DFT results

Calculations on the band of the O-H stretch of weakly hydrogen-bonded OH bonded to Si (the higher in wavenumber of 2 such; 2 modes per cell) at the reacting site after the step O-MoOCl3* + H → O-MoOCl2* + HCl (earlier: MoOCl4 binds at O-H and loses Cl as HCl) on alpha-cristobalite SiO2 (101) surface carrying 4.9 × 10¹⁴ single silanols/cm² (1.6 nm² cell) with r2SCAN+rVV10 (remark: such values missed their lab check in r2SCAN+rVV10; the product may have lower forms) yield an intensity-weighted band centre (harmonic) of 3754 cm-1 and a harmonic vibrational frequency upon H-to-D isotopic substitution of 2734 cm-1. Calculations on the band of the wag of NH2 bonded to Hf and Si (mixed with the twist of NH2 bonded to Hf and Si; the highest in wavenumber of 3 such; one mode per cell) at the reacting site before the step N-HfCl3* + N2H4 → N-HfCl2(NHNH2)* + HCl (earlier: HfCl4 binds at N-H and loses Cl as HCl) on β-Si3N4(0001) with 6.0 NH2 and 6.0 NH per nm² (1.5 nm² cell) with r2SCAN+rVV10 (remark: such values missed their lab check in r2SCAN+rVV10) yield a harmonic frequency ω of 950 cm-1. With DFT-r2SCAN, we obtain for the Mg–C complex (Mg_Si–C_i) in 4H-carborundum (4H polytype, charge +1, Cs symmetry, local vibrational mode: the 6th highest of 8, mostly of atoms other than the defect's C and Mg, in a phonon gap) (remark: its lab check passed, but had no case like this) a harmonic frequency ω of 688 cm-1 and an ω_harm (¹²C → ¹³C at one C 1.52 Å from defect C) of 670 cm-1. Calculations on the Li–Si complex (Li_Al–Si_Al) in wurtzite aluminium nitride (charge 0, C1 symmetry, local vibrational mode: the highest of 2, mainly a stretch of N-Si) with DFT-r2SCAN (remark: may lie within the host's longitudinal optical band) yield a harmonic frequency ω of 921 cm-1 and a harmonic wavenumber for ²⁸Si → ³⁰Si isotopic substitution at the Si atom of the defect of 915 cm-1. Calculations on the band of the Si-F stretch of F bonded to Si (the higher in wavenumber of 2 such; one mode per cell) at the reacting site before the step F* + SiF3* → SiF4 (earlier: SiF4 dissociates at its bond to F) on pristine Ru(0001) (1.0 nm² cell) with r2SCAN+rVV10 (remark: such values missed their lab check in r2SCAN+rVV10) yield a harmonic frequency ω of 912 cm-1. Calculations on the band of the rock of CH3 bonded to C (mixed with the rock of CH2 bonded to C and N; the lower in wavenumber of 2 such; 2 modes per cell) at the reacting site after the step N-H* + Hf(NEtMe)4 → N-Hf(NEtMe)3* + HNEtMe on fully passivated Si(100)-2×1 with one NH2 on each dimer atom along one side of the row and one H on each along the other (1.2 nm² cell) with r2SCAN+rVV10 (remark: the product may have lower forms) yield an intensity-weighted band centre (harmonic) of 789 cm-1 and a harmonic vibrational frequency upon H-to-D isotopic substitution of 583 cm-1. Calculations on the band of the rock of CH3 bonded to Si (the highest in wavenumber of 3 such; 3 modes per cell) at the reacting site after the step O-H* + SiMe3(NMe2) → O-SiMe3* + HNMe2 on amorphous HfO2 surface with 6.7 OH groups per nm² (1.2 nm² cell) with DFT-PBEsol (remark: such values missed their lab check in r2SCAN+rVV10; one small patch, and a learned potential made the glass; the product may have lower forms) yield an intensity-weighted band centre (harmonic) of 819 cm-1. Calculations on the band of the Co-C stretch of C bonded to Co, O and three Rh (mixed with the symmetric Rh-C stretch of C bonded to Co, O and three Rh; the higher in wavenumber of 2 such; one mode per cell) at the reacting site after the step CoCp(CO)2 → Co(C5H5)(CO)* + CO* on bare Rh(111) (1.0 nm² cell) with r2SCAN+rVV10 (remark: such values missed their lab check in r2SCAN+rVV10; the product may have lower forms) yield a harmonic frequency ω of 528 cm-1 and a harmonic vibrational frequency upon H-to-D isotopic substitution of 527 cm-1. With DFT-r2SCAN, we obtain for the As–B complex (As_N–B_Ga) in wurtzite gallium mononitride (space group No. 186) (charge +4, C1 symmetry, local vibrational mode: the 5th highest of 5 found about its light atoms, in a phonon gap) (remark: its lab check passed, but had no case like this; further local modes may be missing) a harmonic frequency ω of 383 cm-1 and a harmonic local-mode frequency with boron-10 substituted for the defect's boron-11 atom of 386 cm-1. Calculations on Y on La's site next to interstitial O in hexagonal La2O3 (space group P-3m1) (charge -2, at a 4-fold site of O, C1 symmetry, local vibrational mode: the only one, mostly of atoms other than the defect's O) with DFT-r2SCAN (remark: its lab check passed, but had no case like this; the structure may be metastable in r2SCAN) yield a harmonic frequency ω of 585 cm-1, a harmonic frequency ω with the defect oxygen atom labeled as ¹⁸O instead of ¹⁶O of 584 cm-1 and a harmonic LVM frequency (¹⁸O instead of ¹⁶O on one atom 2.72 Å away from the defect oxygen) of 571 cm-1. With DFT-HSE06, we obtain for the Nb–O complex (Nb_W–O_Se) in 2H-tungsten(IV) selenide (2H polytype, at the measured lattice, charge -1, Cs symmetry, local vibrational mode: the 3rd highest of 5) a harmonic frequency ω of 484 cm-1. With DFT-PBEsol, we obtain for the band of the scissor of CH2 bonded to C and Si (one mode per cell) at the reacting site after the step O-H* + Si(nPr)Cl3 → O-Si(nPr)Cl2* + HCl on hydroxylated α-Al2O3(0001) surface with 15.3 bridging OH groups per nm² (1.4 nm² cell) (remark: such values missed their lab check in r2SCAN+rVV10; the product may have lower forms) a harmonic frequency ω of 1369 cm-1. Calculations on Mg on In's site next to Si on In's site in zinc-blende InP (space group F-43m) (charge 0, Cs symmetry, local vibrational mode: the 2nd highest of 12 found about its light atoms) with RPBE at r2SCAN's lattice (remark: further local modes may be missing) yield an ω_harm (64-site cell, 1 k-point) of 411 cm-1.